When Feᵢ diffusion in orthorhombic MoN (Pnma) (axes b < c < a) is calculated with DFT (r2SCAN), the net Bader charge of the Fe atom in the transition state is 0.53 e, the magnetic moment of Fe at the transition state is 1.21 μB, the relaxation volume at the saddle point is 17.5 Å^3, the shortest Fe-N interatomic distance at the saddle point is 1.82 Å and the shortest Fe-Mo interatomic distance at the saddle point is 1.97 Å.
We ran DFT (r2SCAN) on iron diffusion by exchange with a vacancy in hexagonal TaB₂ (P6/mmm) (on Ta's site, paired with a vacancy of Ta) and found that its net atomic charge of Fe from Bader analysis, lowest-energy state is 0.58 e, its Fe magnetic moment in the lowest-energy configuration is 1.90 μB, its defect relaxation volume in the ground state is -5.5 Å^3 and its shortest Fe–B interatomic distance in the most stable configuration is 2.09 Å.
When Fe on N's site in Nb4N3 (I4/mmm) (the lowest of the inequivalent sites) is calculated with DFT (r2SCAN), the net Bader charge of iron is -1.53 e, the magnetic moment on the Fe atom is 0 μB, the defect relaxation volume is 10.6 Å^3 and the minimum Fe-Nb distance is 2.28 Å.
We ran DFT (r2SCAN) on a Fe_C center in trigonal Ta₂C (P3̄m1) and found that its net Bader charge of iron is -1.34 e, its magnetic moment on the Fe atom is 1.12 μB, its defect relaxation volume is 10.4 Å^3 and its minimum Fe-Ta distance is 2.30 Å.
When a Fe_Nb center in hexagonal NbN (P6̄m2) is calculated with DFT (r2SCAN), the net Bader charge of iron is 0.83 e, the magnetic moment on the Fe atom is 2.91 μB, the defect relaxation volume is -3.2 Å^3, the minimum Fe-N distance is 2.28 Å and the minimum Fe-Nb distance is 2.82 Å.
We ran DFT (r2SCAN) on decohesion at a (101̄0) layer of interstitial iron atoms in hexagonal AlN (P6₃mc) (wurtzite structure, 1.62 Fe per nm² or 1 per 4 primitive cells of the plane, neutral cell, cut between atomic planes 1.79 Å apart, with Al and N outermost on both sides, with Fe in the crystal before cleaving) and found that its net Bader charge of iron is -0.22 e, its minimum Fe-N distance is 2.027 Å, its magnetic moment on the Fe atom is 1.82 μB and its out-of-plane expansion at the sheet is 0.10 Å.
When Feᵢ diffusion in cubic WN (Pm3̄m) is calculated with DFT (r2SCAN), the net atomic charge of Fe from Bader analysis, lowest-energy state is 1.10 e, the Fe magnetic moment in the lowest-energy configuration is 0 μB, the defect relaxation volume in the ground state is 5.7 Å^3 and the shortest Fe–N interatomic distance in the most stable configuration is 2.02 Å.
We ran DFT (r2SCAN) on a Fe_Ta center in hexagonal TaN (P6̄2m) (the lowest of the inequivalent sites) and found that its net Bader charge of iron is 0.90 e, its magnetic moment on the Fe atom is 3.24 μB, its defect relaxation volume is -2.4 Å^3 and its minimum Fe-N distance is 2.01 Å.
We ran DFT (r2SCAN) on Fe migration by the vacancy mechanism in RuTi (Pm-3m) (on Ru's site, paired with a vacancy of Ru) and found that its net atomic charge of Fe from Bader analysis, lowest-energy state is -1.23 e, its Fe magnetic moment in the lowest-energy configuration is 0.65 μB, its defect relaxation volume in the ground state is -6.7 Å^3, its shortest Fe–Ti interatomic distance in the most stable configuration is 2.61 Å and its shortest Fe–Ru interatomic distance in the most stable configuration is 3.04 Å.
We ran DFT (r2SCAN) on a Fe_Mo center in tetragonal MoSi₂ (I4/mmm) and found that its net Bader charge of iron is 0.08 e, its magnetic moment on the Fe atom is 1.83 μB, its minimum Fe-Si distance is 2.56 Å and its minimum Fe-Mo distance is 3.21 Å.
We ran DFT (r2SCAN) on an excess Fe atom in non-crystalline HfO₂ (charge +1, mean over cells' lowest sites) (remark: a learned potential made the glass) and found that its QB(Fe) is 0.96 e and its total spin moment of the cell is 3 μB.
We ran DFT (r2SCAN) on one excess Fe atom in cubic Ni₃Si (Pm3̄m) (having taken the site of one Ni, which it pushed off) and found that its net Bader charge of iron is 0.46 e, its magnetic moment on the Fe atom is 2.79 μB, its defect relaxation volume is 21.2 Å^3, its minimum Fe-Ni distance is 2.32 Å and its minimum Fe-Si distance is 2.56 Å.